DFT results

r2SCAN run on Ra4AcIr3O12 (C2/m) finished: O 2p orbital occupancy per atom = 5.0, barycentre of the filled part of the O 2p band referenced to the valence band edge E_v = -3.64 eV
r2SCAN run on Pb3IrO7 (Cmcm) finished: Pb 6s orbital occupancy per atom = 1.4, barycentre of the filled part of the Pb 6s band referenced to the valence band edge E_v = -6.87 eV, Pb 6p orbital occupancy per atom = 0.9, barycentre of the filled part of the Pb 6p band referenced to the valence band edge E_v = -4.32 eV, Ir 5d orbital occupancy per atom = 6.5, barycentre of the filled part of the Ir 5d band referenced to the valence band edge E_v = -3.70 eV
r2SCAN+U run on CaMg14NiO16 (Pmmm) finished: Ni 3d orbital occupancy per atom = 8.2, barycentre of the filled part of the Ni 3d band referenced to the valence band edge E_v = -2.51 eV, O 2p orbital occupancy per atom = 5.5, barycentre of the filled part of the O 2p band referenced to the valence band edge E_v = -2.49 eV
r2SCAN run on Hf3PdPt2ZnIn2 (Amm2) finished: Hf 5d orbital occupancy per atom = 3.0, band center ε_5d − E_F of occupied Hf states = -2.78 eV, Pd 4d orbital occupancy per atom = 9.3, band center ε_4d − E_F of occupied Pd states = -3.75 eV, Pt 5d orbital occupancy per atom = 8.8, band center ε_5d − E_F of occupied Pt states = -4.17 eV
r2SCAN run on Sr2Au6Al (Fm-3m) finished: Au 5d orbital occupancy per atom = 9.8, band center ε_5d − E_F of occupied Au states = -4.59 eV, Al 3p orbital occupancy per atom = 2.7, band center ε_3p − E_F of occupied Al states = -3.56 eV
r2SCAN+rVV10 run on OsSe2Cl12 (Fdd2) finished: Os 5d orbital occupancy per atom = 6.0, barycentre of the filled part of the Os 5d band referenced to the valence band edge E_v = -3.53 eV, Se 4p orbital occupancy per atom = 3.0, Cl 3p orbital occupancy per atom = 5.2, barycentre of the filled part of the Cl 3p band referenced to the valence band edge E_v = -3.39 eV
r2SCAN run on Nb3As2 (P4/m) finished: Nb 4d orbital occupancy per atom = 4.4, band center ε_4d − E_F of occupied Nb states = -2.75 eV, As 4s orbital occupancy per atom = 1.4, band center ε_4s − E_F of occupied As states = -12.30 eV, As 4p orbital occupancy per atom = 3.5, band center ε_4p − E_F of occupied As states = -4.53 eV
r2SCAN run on Ti2CoAs (P21/m) finished: As 4p orbital occupancy per atom = 4.0, band center ε_4p − E_F of occupied As states = -4.34 eV
r2SCAN run on Mg4In7Ga (P-1) finished: Ga 4p orbital occupancy per atom = 2.1, band center ε_4p − E_F of occupied Ga states = -3.33 eV
r2SCAN run on La2CuZn3 (Pmm2) finished: La 5d orbital occupancy per atom = 2.7, band center ε_5d − E_F of occupied La states = -1.96 eV, La 4f orbital occupancy per atom = 0.2, band center ε_4f − E_F of occupied La states = -1.25 eV, Cu 3d orbital occupancy per atom = 9.7, band center ε_3d − E_F of occupied Cu states = -3.11 eV
r2SCAN run on TiNi2Pd (P4/mmm) finished: Ti 3d orbital occupancy per atom = 2.8, band center ε_3d − E_F of occupied Ti states = -3.29 eV, Ni 3d orbital occupancy per atom = 8.9, band center ε_3d − E_F of occupied Ni states = -2.46 eV, Pd 4d orbital occupancy per atom = 9.2, band center ε_4d − E_F of occupied Pd states = -4.66 eV
r2SCAN run on LaMg2Ag2In2 (R-3m) finished: In 5s orbital occupancy per atom = 1.4, band center ε_5s − E_F of occupied In states = -5.58 eV, In 5p orbital occupancy per atom = 2.9, band center ε_5p − E_F of occupied In states = -1.87 eV